Computed values

Task: estimate the PBEsol result for NbVO5 (P4/nmm) (-1% uniaxial strain along [001]).
Answer: volume 13.2 Å³ per atom

Task: estimate the r²SCAN result for cubic CoIn (Pm-3m, no. 221).
Answer: density 9.605 g/cm³, mean distance to the nearest neighbour 2.692 Å, lattice constant a 3.109 Å and mean distance from the In site to its 8 nearest neighbours 2.692 Å

Q: What does PBEsol give for monoclinic Fe$_{3}$Ir$_{5}$CoNi (Pm, no. 6)?
A: The volume is 12.4 Å³ per atom.

Q: What does r²SCAN give for BaCaHgP2 (Cmc21)?
A: The lattice constant a is 4.332 Å, the lattice constant b is 17.44 Å, the lattice constant c is 7.023 Å, the density is 5.507 g/cm³ and the mean distance to the nearest neighbour is 2.813 Å.

Q: What does WC give for orthorhombic Pb$_{2}$BeZnSe$_{4}$ (Pmmm, no. 47)?
A: The density of states within about 0.2 eV of the Fermi level is 0.273 states/eV per atom.

Task: estimate the MS-PBEl result for inverse spinel Fe$_{3}$O$_{4}$ (+2% [110] uniaxial strain, lateral dimensions fixed).
Answer: net moment 0.57 μB per atom
When unstrained Fe3O4 (magnetite, Fd-3m) is measured, the saturation moment per atom is 0.586 μB (0 K).

Task: estimate the r²SCAN result for rhombohedral Mg$_{5}$PbSSe$_{5}$ (R3, no. 146).
Answer: mean electron mass 0.33 electron masses

Q: What does PBEsol+DMFT give for orthorhombic CaSr$_{2}$PdO$_{5}$ (Immm, no. 71) (at the lattice parameters of BaSr$_{2}$PdO$_{5}$)?
A: The largest lasting moment of a d shell in the paramagnet is 0.000 μB and the largest instantaneous moment of a d shell is 1.103 μB.

Q: What does r²SCAN give for CeIn2 (Cmmm)?
A: The volume is 27.0 Å³ per atom.

Task: estimate the MACE-MPA-0+D3(BJ) (machine-learned potential) result for rhombohedral Mg$_{3}$Hg$_{2}$SeTe$_{4}$ (R3m, no. 160) (biaxially strained by -2% in the (0001) plane).
Answer: volume 31.9 Å³ per atom

Q: What does rVV10 give for monoclinic benzene (C$_{6}$H$_{6}$) (pressure: 1 GPa)?
A: The mean electron mass is 1.25 electron masses.

Task: estimate the MACE-MPA-0 (machine-learned potential) result for monoclinic Rh$_{7}$Sn$_{3}$ (C2/m, no. 12) (under uniaxial strain of -1.5% in the [010] direction).
Answer: energy relative to the unstrained cell 1.489 meV/atom and uniaxial stress, positive in tension -1.985 GPa